Calculations on glassy Ge43Sb7S50 with r2SCAN with HSE06's shift (remark: a learned potential made the glass) yield a refractive index at 1550 nm of 3.211.

With r2SCAN, we obtain for glassy Ge40Te10Se5S45 (remark: a learned potential made the glass) a static dielectric constant of 12.3.

With r2SCAN+rVV10, we obtain for glassy Ge31Si19Te19S31 (remark: a learned potential made the glass) a density of 3.688 g/cm³, a Young's modulus of 26.9 GPa, a mean coordination of 2.98, a mean bond length of 2.399 Å and a formation energy of -0.195 eV/atom.

With r2SCAN with HSE06's shift, we obtain for glassy 66.7SiO2·19.3K2O·14P2O5 (remark: a learned potential made the glass) a calculated Tauc gap of 6.82 eV and a refractive index at 633 nm of 1.487.

With r2SCAN with HSE06's shift, we obtain for glassy 43.9Ta2O5·56.1ZrO2 (remark: a learned potential made the glass) a calculated Tauc gap of 4.71 eV and a refractive index at 633 nm of 2.131.

With r2SCAN with HSE06's shift, we obtain for glassy Si0.57Al0.27Y0.16O1.298N0.325 (remark: a learned potential made the glass) a calculated Tauc gap of 5.40 eV and a refractive index at 633 nm of 1.746.

With HSE06, we obtain for glassy 33.3Al2O3·48MgO·18.7SiO2 (remark: a learned potential made the glass) a calculated gap with tail states of 5.05 eV.

With a learned potential, we obtain for amorphous Si41Y30Al29 oxide a density of 3.397 g/cm³, a number density of 75.49 atoms/nm³ and a mean coordination of the cations of 4.876.

With r2SCAN with HSE06's shift, we obtain for amorphous B68Y32 oxide (remark: a learned potential made the glass) a calculated Tauc gap of 6.69 eV and a refractive index at 633 nm of 1.701.

With a learned potential, we obtain for glassy Ga11.5Ge22As24S42.5 a density of 3.741 g/cm³, a number density of 40.51 atoms/nm³ and a mean coordination of 2.972.

Calculations on amorphous B56Y24Si20 oxide with r2SCAN+rVV10 (remark: a learned potential made the glass) yield a density of 3.013 g/cm³, a Young's modulus of 60.7 GPa, a mean coordination of the cations of 4.19, a mean bond length of 1.801 Å and a formation energy of -2.95 eV/atom.

With r2SCAN with HSE06's shift, we obtain for glassy Ge9Se91 (remark: a learned potential made the glass) a refractive index at 1550 nm of 2.562.

With r2SCAN, we obtain for amorphous Zr50Ti29Pb21 oxide (remark: a learned potential made the glass) a static dielectric constant of 25.2.

With r2SCAN+rVV10, we obtain for glassy 40.8Al2O3·43.7HfO2·15.5TiO2 (remark: a learned potential made the glass) a density of 5.613 g/cm³, a Young's modulus of 151 GPa, a mean coordination of the cations of 5.27, a mean bond length of 1.939 Å and a formation energy of -3.39 eV/atom.

With r2SCAN, we obtain for amorphous Al46B27Mg14Si13 oxynitride with 6% N (remark: a learned potential made the glass) a static dielectric constant of 6.98.

With r2SCAN with HSE06's shift, we obtain for glassy Ge15Si22Te50Se13 (remark: a learned potential made the glass) a refractive index at 1550 nm of 3.144.